compound; symmetry; theory; Young's modulus [GPa]
Ba5(O2)4(OH)2; P1; r2SCAN; 81
YMn2Ge2; I4/mmm; r2SCAN; 130